DFT results

- Σ5 (310)[001] symmetric tilt grain boundary of Cu3Au-type Al3Sc with substitutional Ta on Al sites, 1.89 solute atoms per nm²: DFT (r2SCAN) closest Ta-Al approach 2.64 Å, closest Ta-Sc approach 3.09 Å, solute-induced expansion normal to the boundary (relative to the clean boundary) 0.06 Å
- aqueous cleavage of the Ga-O bond of [Ga(OH)3-OSi(OH)3]⁻ (a cluster model of a silicate of Ga) by HF with H3O⁺, 3 further explicit waters, etchant at 1 mol/L, its parts already together, a path on which the metal first binds the new group: PBE0-D3(BJ)/SMD//B3LYP-D4 (remark: this method missed its lab check; includes the metal's uptake of water; the metal may hold too few waters; forms with a further bridge, which can be much lower, were left out) first transition-state free energy referenced to the reactants at infinite separation (gallium–fluorine bond formation, 25 °C) -25.0 kJ mol⁻¹
- cubic BN (F-43m) with C on 3.12% of the B sites (2.7×10²¹ cm⁻³), periodic array of neutral dopants, at the undoped r2SCAN lattice, site symmetry 3m, no spin-orbit coupling: TASK on r2SCAN geometries (remark: not checked against measurements) mean energy of the minority-spin C p level in the conduction band (above the valence band edge) 5.69 eV, bottom of the minority-spin C p level in the conduction band (above the valence band edge) 4.97 eV, top of the minority-spin C p level in the conduction band (above the valence band edge) 5.96 eV, filling of the minority-spin C p level in the conduction band 0.0 %, share on C of the minority-spin C p level in the conduction band 41 %
- GaAlSb2 (space group P-4m2), Cr on Ga's site, an ordered alloy, in the growth that favours it most, with chemical potentials relative to the elements of -0.13 eV for Cr and -0.24 eV for Ga: r2SCAN+rVV10 with HSE06 band edges (remark: the defect may not keep this charge in a larger cell; not checked against measurements) formation energy at the VBM for charge state +1 1.60 eV
- c-elemental silicon, Te substitutional next to a Te substitutional (TeSi–TeSi), charge +1, spin 1/2, about C3v symmetry, nucleus: Si with 4 Si at 2.35 to 2.36 Å, 4.49 Å from the atom with the most spin, mean of 3 alike: r2SCAN on HSE06 geometries (remark: probably depends on the cell's size) site spin magnetisation (Voronoi-cell integration) 0.004 electrons
- trinickel silicide (space group #221), Pt diffusion via vacancies, on Ni's site, paired with a vacancy of Ni: DFT (r2SCAN) (remark: not checked against measurements) Eb(solute–vacancy), with Eb > 0 for attraction 0.24 eV
- hydroxylated hexagonal La2O3(0001) with 10.0 × 10¹⁴ OH per cm², band of the symmetric La-O stretch of OH bonded to Hf and two La (one mode per cell) at the reacting site after the step O-H* + O-HfCl3* → (O)2HfCl2* + HCl (earlier: HfCl4 binds at O-H and loses Cl as HCl), 1.2 nm² cell: r2SCAN+rVV10 (remark: not checked against measurements; one of several forms of this termination; the product may have lower forms; less sure, as it couples to atoms that were held) absolute IR intensity A per cell (E-field perpendicular to the surface) 2.1 km/mol
- B on Si's site with added H near the interface of pseudomorphic Si0.75Ge0.25 on Si(001), 3.4 Å into the Si from interface 1: DFT (r2SCAN) (remark: one site in one model; the passivant doesn't stay bonded at the defect; not checked against measurements) energy released on binding a free H atom, with the defect in charge state -1 both before and after 0.47 eV
- N on Ge's site with added H near the interface of pseudomorphic Si0.5Ge0.5 on Si(001), 3.1 Å into the Si0.5Ge0.5 from interface 1: hybrid DFT (HSE06) (remark: one site in one model; not checked against measurements) H trapping energy relative to the H interstitial 8.1 Å into Si0.5Ge0.5 (positive = bound), EF = EC of Si0.5Ge0.5 1.26 eV
- reaction Al(CH3CH(CH2)CH3)(Me-amd)* → Al(Me-amd)* + CH3CH(CH2)CH3* on Al/Cu-terminated θ-CuAl2(101), Me-amd: N,N'-dimethylacetamidinate: optB88-vdW//rev-vdW-DF2 (remark: this method puts whole depositions too far uphill) ΔE of reaction with adsorbates at infinite separation 0.26 eV
- carbon (space group #227), N substitutional next to an Al substitutional (NC–AlC), charge -1, spin 1/2, about Cs symmetry, nucleus: C with 4 C at 1.49 to 1.55 Å, 1.49 Å from the atom with the most spin, mean of 2 alike: hybrid DFT (HSE06) isotropic ¹³C hyperfine coupling constant -25.5 MHz, dipolar part of the ¹³C hyperfine interaction, (A∥ − A_iso)/2 0.95 MHz, site spin magnetisation (Voronoi-cell integration) -0.002 electrons, integrated s spin density inside the atomic PAW sphere -0.004 electrons, p-orbital spin population in the atom's PAW sphere -0.016 electrons
- triniobium aluminide (space group #223), freestanding nanowire (growth direction [100], diameter 0.59 nm), 8 atoms per repeat, as Al2Nb6, 300 K, current along the wire: DFT (r2SCAN) (remark: not checked against measurements; magnetic here, unlike the bulk, perhaps spuriously; functionals differ widely on its moments; another spin state competes) ballistic conductance for a Fermi level shift of -0.2 eV 2.70 G₀, ballistic conductance for a Fermi level shift of -0.1 eV 3.25 G₀, ballistic conductance for a Fermi level shift of +0.1 eV 2.56 G₀, ballistic conductance for a Fermi level shift of +0.2 eV 4.10 G₀
- vanadium disilicide (space group #180), B interstitial (B_i), most stable site, B next to 4 Si and 4 V: DFT (r2SCAN) (remark: rough, from a coarse k-mesh) V_rel 7.1 Å^3
- GaAs(110), with one OH on each top Ga and one H on each top As, those unreacted As-H bonds that were held in place (6 per cell) around the step O-H* + MoO2Cl2 → O-MoO2Cl* + HCl, 1.4 nm² cell: finite-field PBEsol (remark: not checked against measurements; each bond is taken as a local mode) total stretching-mode intensity IIR before the reaction step (surface-normal field) 13 km/mol
- a-HfAl2O5, reaction Hf-O + H2 → Hf-H + H-O of one molecule with one Hf-O bond, at one 2 Å bond picked as typical, with the attacked Hf bonded to 7 O, and the leaving O to 1 Al and 2 Hf at angles of 103° and 121° to the bond: r2SCAN on r2SCAN+rVV10 geometries (remark: barely checked against measurements; a learned potential made the glass; probably about 0.2 eV too low, to judge by coupled cluster on molecules; the search is unsure in glasses with a metal; includes the molecule's move from another atom, where it may react more easily; the attacked bond doesn't fully break) ΔE‡ relative to the molecule's lowest minimum beside the bond 1.46 eV
- amorphous oxide with a metal composition of In:Ga:Zn = 2:3:1, In atom (neighbours O at 2.05, 2.05, 2.14, 2.27 and 2.50 Å; nearest metal Ga at 3.12 Å; 2.28 Å from the defect) at an O vacancy (charge +2; the missing O was bonded to 2 In, 1 Ga and 1 Zn; nearest metals In at 2.3 Å, In at 2.6 Å, Zn at 2.7 Å, Ga at 2.7 Å and In at 3.4 Å): LAK ΔSCF on r2SCAN geometries (remark: not checked against measurements; a learned potential made the glass; without the cell's charged background, about 0.2 eV higher per unit of positive charge) In 3d XPS binding energy shift vs. the mean over In atoms in the defect-free film 0.96 eV
- sphalerite (zinc(II) sulfide), Pd interstitial (Pd_i): DFT (r2SCAN) (remark: the spin is unsure; a lower state may be missing) number of unpaired spins in charge state +2 0.0, number of unpaired spins in charge state +1 1, number of unpaired spins in charge state 0 0.0, on-site magnetic moment of Pd in the +1 charge state, integrated over the PAW sphere 0.54 μ_B
- CH3CCHCCH2 on Al-terminated RuAl(100) with 7.4 preadsorbed Al atoms per nm², 1.07 nm² cell: rev-vdW-DF2 shortest C-Al distance (adsorbate C, surface Al) 1.99 Å, max. C-C bond length (adsorbate) 1.55 Å
- antipolar o-Hf0.25Zr0.75O2 (Pbca) with 12.5% La cation substitution compensated by 3.12% vacancies on the O sublattice, stress-free, one quasi-random Zr21Hf7La4O62 cell: r2SCAN+rVV10 (remark: not checked against measurements) smallest pseudocubic lattice constant 5.086 Å, intermediate pseudocubic lattice parameter 5.169 Å, length of the longest pseudocubic cell edge 5.300 Å
- N vacancy near the interface of Si3N4 on polar Al0.25Ga0.75N surfaces, 5.9 Å into the Al0.25Ga0.75N from interface 2, the N face, (000-1), of Al0.25Ga0.75N against Si3N4, total charge +1, reaction: the N vacancy + H2 → 2 H on its cations: HISS (remark: one path at one site in one model; the start is hardly a minimum; not checked against measurements) forward activation energy 0.00 eV, ΔE = E_final − E_initial -2.41 eV
- 16-formula-unit rock-salt MgO cell with 2 B on the Mg sublattice and 1 empty Mg site, lowest arrangement found, stress-free, space group Fmm2: DFT (PBEsol) (remark: not checked against measurements) theoretical energy band gap 4.17 eV
- Br adsorbed on clean Ir(100), coverage 6.8 nm⁻², 1.18 nm² cell: RPBE//r2SCAN+rVV10 (remark: r2SCAN+rVV10 missed its lab check on level shifts) surface work function 4.78 eV, Φ(modified) − Φ(unmodified) -0.62 eV
- a-In-Ga-O (cation ratio In:Ga = 1:1), Ga atom (bonded to 4 O; 3.75 Å from the defect) at an O vacancy holding one H (charge +1; as H on metal; the missing O was bonded to 1 In and 2 Ga; nearest metals Ga at 1.6 Å, In at 2.1 Å, Ga at 2.1 Å, In at 3.5 Å and Ga at 3.7 Å): HSE06 on r2SCAN geometries (remark: such values missed their lab check; a learned potential made the glass; the sign means little, as η is near 1) ⁷¹Ga NMR quadrupolar coupling parameter C_Q 17.8 MHz
- aluminium (space group #225), osmium replacing aluminum at the pure edge (1/2)⟨110⟩ dislocation, Burgers vector 1/2⟨110⟩, line along ⟨112⟩, glide plane (111), one defect per 9.8 Å of line: DFT (PBEsol) shortest interatomic distance to Os at the core 2.61 Å, Löwdin Q(Os), core site 0.13 e, separation between the most favourable binding site and the centre of the dislocation core 4.7 Å, Voronoi excess volume of its most favourable core site before segregation -1.9 %